First-principles data

| Formula | Space group | System | Functional | Remark | Result |
|---|---|---|---|---|---|
| PtCo4Fe | No. 191 | strained +3% in shear between [0001] and [11-20] | HISS | - | computed energy band gap 0.0 eV |
| Cd2Ge3O8 | No. 12 | +2.4% axial strain in the [100] direction | RS-DDH | - | computed min. direct gap 4.128 eV |
| Bi4Hg3La3 | No. 220 | - | DFT (r2SCAN) | - | ΔE_f -0.6 eV/atom |
| CoCaF5 | No. 12 | (001)-plane biaxial strain: -3%, cell clamped out of plane | DFT (PBEsol) | doubtful: the cell isn't fully relaxed | computed energy band gap 0.0 eV |